First-principles data

| crystal | system | method | remark | transition state energy ETS (referenced to the free gas and pristine glass) [eV] | barrier to reaction from the molecule's energetically most favourable state beside the bond [eV] |
|---|---|---|---|---|---|
| amorphous SiO2 (low density) | reaction Si-O + HF → Si-F + H-O of one molecule with one Si-O bond, for one representative 1.61 Å Si–O bond, attacked Si coordinated by 4 O, leaving O by 2 Si, Si–O–Si angle 146° | rev-vdW-DF2 on r2SCAN+rVV10 geometries | barely checked against measurements; the glass is a bond-switching model; probably about 0.2 eV too low, to judge by coupled cluster on molecules; the attacked bond doesn't fully break | 1.00 | 1.33 |